Simulation summary

Compound  System  Theory  Shortest nonbonded distance from adsorbate Cl to surface Co [Å]  Largest change in Ti-Cl bond length on adsorption [Å]
TiCl<sub>4</sub> on H-covered Co(0001) (θ_H = 1 ML, fcc hollows)  non-dissociative adsorption, θ = 1.19 nm⁻²  r2SCAN+rVV10  3.83  0.006